Computed values

H_i in a-In-Ga-Zn-O (In:Ga:Zn = 3:1:2) by DD-PBE0 (remark: a learned potential made the glass; not checked against measurements; some of its traps are shallow in r2SCAN, and may ionise in a larger cell) → site-to-site standard deviation of the energy difference between the OH configuration with two adjacent trapped electrons and the hydride configuration (q = -1) 0.44 eV